When Fe$_{3}$GaCd$_{2}$ (space group P4/mmm) is calculated with DFT (LDA) (remark: doubtful: it relaxed to a cell whose proportions differ from the given one's by over 8%), the C13 is 140.3 GPa, the C33 is 163.6 GPa, the C44 is 101.3 GPa, the maximum local spin moment is 2.450 μB, the MCA energy (positive for easy-axis anisotropy) is 0.004 meV/atom and the magnetocrystalline anisotropy constant K (K > 0 for an easy axis) is 0.048 MJ/m³.

We ran DFT-r2SCAN on Ba$_{3}$SrTi$_{4}$O$_{10}$ (space group I4/mmm) and found that its C13 is 49.04 GPa, its C33 is 119.4 GPa, its C44 is 75.19 GPa, its maximum local spin moment is 0.215 μB, its ν$_{VRH}$ is 0.195 and its isotropic aggregate V$_{P}$ is 6.156 km/s.

When Na2BePbP2 (space group P3m1) is calculated with DFT-r2SCAN, the C13 is 11.03 GPa, the C33 is 52.11 GPa, the C44 is 5.04 GPa and the ν$_{VRH}$ is 0.293.

We ran DFT-r2SCAN on Ta$_{2}$WAl (space group P4/mmm) and found that its C13 is 149.6 GPa, its C33 is 337.1 GPa, its C44 is 113.2 GPa, its ν$_{VRH}$ is 0.303, its isotropic aggregate V$_{P}$ is 4.861 km/s and its transverse sound velocity v$_{t}$ of the polycrystalline aggregate is 2.582 km/s.

We ran HSEsol on MoCu$_{2}$ (space group I4/mmm) and found that its C13 is 167.4 GPa, its C33 is 232.7 GPa, its C44 is 119.0 GPa, its ν$_{VRH}$ is 0.343, its isotropic aggregate V$_{P}$ is 5.475 km/s and its transverse sound velocity v$_{t}$ of the polycrystalline aggregate is 2.679 km/s.

When CaRhO$_{6}$Br (space group P312) is calculated with DFT-HSE06, the C13 is 58.52 GPa, the C33 is 130.9 GPa, the C44 is 46.87 GPa, the ν$_{VRH}$ is 0.286, the isotropic aggregate V$_{P}$ is 6.442 km/s and the transverse sound velocity v$_{t}$ of the polycrystalline aggregate is 3.529 km/s.

When In$_{2}$BiTe (space group P4/mmm) is calculated with DFT-HSE06, the C13 is 19.43 GPa, the C33 is 107.1 GPa, the C44 is 17.16 GPa and the ν$_{VRH}$ is 0.297.

When Hf$_{2}$PtNiGe$_{2}$ (space group R3m) is calculated with DFT-PBEsol, the C13 is 104.0 GPa, the C33 is 279.0 GPa, the C44 is 72.54 GPa, the ν$_{VRH}$ is 0.299, the isotropic aggregate V$_{P}$ is 4.677 km/s and the transverse sound velocity v$_{t}$ of the polycrystalline aggregate is 2.504 km/s.

We ran DFT-PBEsol on PtNiGeSi (space group P4mm) and found that its C13 is 136.4 GPa, its C33 is 365.4 GPa, its C44 is 72.44 GPa and its ν$_{VRH}$ is 0.344.

When YIrP (space group P-6m2) is calculated with DFT-PBEsol, the C13 is 101.0 GPa, the C33 is 139.8 GPa, the C44 is 56.49 GPa, the ν$_{VRH}$ is 0.342, the isotropic aggregate V$_{P}$ is 4.787 km/s and the transverse sound velocity v$_{t}$ of the polycrystalline aggregate is 2.344 km/s.

We ran DFT-PBEsol on LiTaSe$_{3}$ (space group R3c) and found that its C13 is 37.92 GPa, its C33 is 94.99 GPa, its C44 is 14.69 GPa, its ν$_{VRH}$ is 0.322, its isotropic aggregate V$_{P}$ is 3.490 km/s and its transverse sound velocity v$_{t}$ of the polycrystalline aggregate is 1.789 km/s.

When YGaB$_{2}$O$_{6}$ (space group R$\bar{3}$) is calculated with DFT-r2SCAN, the C13 is 114.2 GPa, the C33 is 219.4 GPa, the C44 is 73.33 GPa, the ν$_{VRH}$ is 0.305, the isotropic aggregate V$_{P}$ is 7.941 km/s and the transverse sound velocity v$_{t}$ of the polycrystalline aggregate is 4.204 km/s.

We ran DFT (LDA) on KTlBr$_{2}$ (space group R$\bar{3}$m) and found that its C13 is 21.71 GPa, its C33 is 29.55 GPa, its C44 is 18.55 GPa, its ν$_{VRH}$ is 0.336, its isotropic aggregate V$_{P}$ is 2.640 km/s and its transverse sound velocity v$_{t}$ of the polycrystalline aggregate is 1.312 km/s.

When potassium tellurate (K$_{2}$TeO$_{4}$) (space group I4/mmm) (on the lattice of Rb2TeO4) is calculated with DFT-PBEsol, the C13 is 1.46 GPa, the C33 is 9.00 GPa, the C44 is 18.13 GPa, the ν$_{VRH}$ is 0.083, the isotropic aggregate V$_{P}$ is 3.989 km/s and the transverse sound velocity v$_{t}$ of the polycrystalline aggregate is 2.691 km/s.

When Ta2CoZn (space group P4/mmm) is calculated with DFT-PBEsol, the C13 is 151.5 GPa, the C33 is 262.6 GPa, the C44 is 119.7 GPa, the ν$_{VRH}$ is 0.320, the isotropic aggregate V$_{P}$ is 4.675 km/s and the transverse sound velocity v$_{t}$ of the polycrystalline aggregate is 2.405 km/s.

We ran DFT-PBEsol on TiNi$_{2}$Ga (space group P4/mmm) and found that its C13 is 141.1 GPa, its C33 is 240.0 GPa, its C44 is 69.13 GPa, its ν$_{VRH}$ is 0.356, its isotropic aggregate V$_{P}$ is 5.604 km/s and its transverse sound velocity v$_{t}$ of the polycrystalline aggregate is 2.648 km/s.